DFT results

* amorphous SiO2 surface with 4.1 OH groups per nm², band of the bend of CH bonded to two C and Hf (mixed with the C-C stretch of CH bonded to two C and Hf; the 3rd highest in wavenumber of 6 such; 2 modes per cell) at the reacting site before the step O-H* + (O)2Hf(C5H5)(NMe2)* → (O)3Hf(C5H5)* + HNMe2 (earlier: HfCp(NMe2)3 binds at O-H and loses NMe2 as HNMe2, then the grafted group loses NMe2 as HNMe2 to another O-H), 1.5 nm² surface cell: PBEsol (remark: not checked against measurements; one small patch, and a learned potential made the glass) IR intensity per cell with the field normal to the surface 0.2 km/mol
* β-phase Si3N4 (0001) surface with areal densities of 6.0 NH2/nm² and 6.0 NH/nm², band of the antisymmetric Si-N stretch of NH bonded to two Si (one mode per cell) at the reacting site after the step N-H* + SiHCl3 → N-SiHCl2* + HCl, 1.5 nm² surface cell: PBEsol (remark: not checked against measurements; the product may have lower forms; rough, from few k-points) in-plane infrared intensity Ix + Iy per cell 120 km/mol
* Ru(0001) (clean), band of the antisymmetric Ru-O stretch of O bonded to two Ru (one mode per cell) at the reacting site after the step RuO4 → RuO3* + O*, 1.0 nm² surface cell: r2SCAN+rVV10 (remark: not checked against measurements; the product may have lower forms) IR intensity per cell with the field normal to the surface 1.2 km/mol
* amorphous InGaZnO4 with 6.9 OH per nm², band of the C-C stretch of CH3 bonded to C (mixed with the O-C stretch of CH2 bonded to C and O; the higher in wavenumber of 2 such; one mode per cell) at the reacting site after the step O-H* + Si(OEt)4 → O-Si(OEt)3* + EtOH, 1.2 nm² cell: r2SCAN+rVV10 (remark: not checked against measurements; one small patch, and a learned potential made the glass; the product may have lower forms) IR intensity per cell with the field normal to the surface 2.2 km/mol
* Ge(100)-(2×1), with one OH and one H on each dimer, and every OH on the same side of the row, band of the C-C stretch of CH3 bonded to C (mixed with the rock of CH3 bonded to C; the 3rd highest in wavenumber of 3 such; one mode per cell) at the reacting site after the step O-H* + Hf(NEtMe)4 → O-Hf(NEtMe)3* + HNEtMe, 1.3 nm² cell: rev-vdW-DF2 (remark: not checked against measurements; the product may have lower forms) IR intensity per cell with the field normal to the surface 5.7 km/mol
* O/Mo(110) (2×1), 0.5 ML in threefold hollow sites, band of the umbrella of CH3 bonded to N (mixed with the antisymmetric deformation of CH3 bonded to N; 2 modes per cell) at the reacting site after the step SiMe3(NMe2) → SiMe3* + NMe2*, 1.1 nm² surface cell: r2SCAN+rVV10 (remark: not checked against measurements; the product may have lower forms) IR intensity per cell with the field normal to the surface 0.3 km/mol
* Si(100)-(2×1) with the dangling bond of each dimer atom saturated by H, band of the umbrella of CH3 bonded to C (4 modes per cell) at the reacting site after the step Si-H* + Ir(acac)3 → Si-Ir(acac)2* + Hacac, 1.2 nm² surface cell: rev-vdW-DF2 (remark: not checked against measurements; the product may have lower forms) IR intensity per cell with the field normal to the surface 1.2 km/mol
* Si0.5Ge0.5(100)-(2×1):H (one H bonded to each dimer atom), band of the bend of GeH bonded to three Si (2 modes per cell) at the reacting site before the step Si-H* + Hf(NEtMe)4 → Si-Hf(NEtMe)3* + HNEtMe, 1.2 nm² surface cell: rev-vdW-DF2 (remark: not checked against measurements; one random arrangement of the alloy) IR intensity per cell with the field normal to the surface 0.3 km/mol
* H2S/zb-ZnS(110) (one molecule per top-layer Zn, 1/3 dissociated into SH and H), band of the S-H stretch of hydrogen-bonded SH2 bonded to Zn (the higher in wavenumber of 2 such; one mode per cell) at the reacting site after the step S-H* + SiMe3(NMe2) → S-SiMe3* + HNMe2, 1.2 nm² surface cell: rev-vdW-DF2 (remark: not checked against measurements; the product may have lower forms) IR intensity per cell with the field normal to the surface 0.0 km/mol
* HfO2(-111) (monoclinic, hydroxylated, terminal OH 2.3/nm², bridging OH 2.3/nm²), band of the antisymmetric Mo-O stretch of O bonded to Hf and Mo (mixed with the bend of OH bonded to two Hf; the lower in wavenumber of 2 such; one mode per cell) at the reacting site after the step O-H* + O-MoO2Cl* → (O)2MoO2* + HCl (earlier: MoO2Cl2 binds at O-H and loses Cl as HCl), 1.3 nm² surface cell: PBEsol (remark: not checked against measurements; other bonds also changed, which the equation doesn't show; the product may have lower forms) IR intensity per cell with the field normal to the surface 8.2 km/mol
* hydroxylated α-Al2O3(0001), with 15.3 bridging OH per nm², band of the rock of CH2 bonded to two C (the lower in wavenumber of 2 such; one mode per cell) at the reacting site after the step Ru(chd)(CO)3 → Ru(chd)(CO)2* + CO (chd = 1,3-cyclohexadiene), 1.4 nm² cell: rev-vdW-DF2 (remark: not checked against measurements; the product may have lower forms) IR intensity per cell with the field normal to the surface 2.7 km/mol
* Rh(111) (clean), band of the antisymmetric C-H stretch of CH3 bonded to Si (6 modes per cell) at the reacting site after the step SiMe3(NMe2) → SiMe3* + NMe2*, 1.0 nm² surface cell: rev-vdW-DF2 (remark: not checked against measurements; the product may have lower forms) IR intensity per cell with the field normal to the surface 20 km/mol
* AlN(10-10) with all Al on-top sites singly occupied by OH and all N on-top sites by H, band of the antisymmetric C-H stretch of CH3 bonded to N (the higher in wavenumber of 2 such; 5 modes per cell) at the reacting site after the step O-H* + Hf(NMe2)4 → O-Hf(NMe2)3* + HNMe2, 0.9 nm² surface cell: rev-vdW-DF2 (remark: not checked against measurements; the product may have lower forms) IR intensity per cell with the field normal to the surface 18 km/mol
* Cu(100) (clean), band of the umbrella of CH3 bonded to N (mixed with the antisymmetric deformation of CH3 bonded to Si; 2 modes per cell) at the reacting site after the step SiMe3(NMe2) → SiMe3* + NMe2*, 1.0 nm² surface cell: rev-vdW-DF2 (remark: not checked against measurements; the product may have lower forms) IR intensity per cell with the field normal to the surface 0.1 km/mol
* (2×2)-O/Ir(111), 0.25 ML in fcc hollow sites, band of the Ir-C stretch of CH2 bonded to C and Ir (one mode per cell) at the reacting site after the step Ru(EtCp)2 → C14H17Ru* + H* (Ru(EtCp)2 dissociates at a C-H bond of an ethyl's CH3), 1.0 nm² surface cell: r2SCAN+rVV10 (remark: not checked against measurements; the product may have lower forms) IR intensity per cell with the field normal to the surface 0.1 km/mol